At the DFT (r2SCAN) level, MgCdZn3Se5 (space group R3m) (remark: without LO-TO splitting) shows a highest zone-center phonon of 320 cm⁻¹.
At the DFT (PBEsol) level, MgAl2GeN4 (space group I-42m) shows a static dielectric constant of 9.
According to hybrid DFT (HSE06), Ag2InGaTe4 (space group I-4) (at 8 GPa) has a lattice constant a of 6.183 Å, a lattice constant c of 11.89 Å, a density of 6.653 g/cm³, a mean distance to the nearest neighbour of 2.594 Å, a shortest distance from Ga to its first shell of neighbours of 2.542 Å and a longest distance from Ga to its first shell of neighbours of 2.542 Å.
At the SevenNet-l3i5 (machine-learned potential) level, WTiZrSnS8 (space group P-1) shows a lowest optical phonon at the zone centre (negative if imaginary) of -57.29 cm⁻¹.